Computed values

CsSrPd3Sb3 [C2/m] by a learned potential, quasi-harmonic to first order, on a structure that the potential relaxed and DFT didn't => average linear thermal expansion coefficient at 300 K (machine-learning potential) 15.1 ×10⁻⁶ K⁻¹, linear thermal expansivity α averaged over 300–1000 K with a machine-learned force field 15.4 ×10⁻⁶ K⁻¹, average Grüneisen parameter at 300 K from a machine-learning potential 1.22, MLIP-predicted isochoric thermal pressure coefficient at 300 K 1.90 MPa/K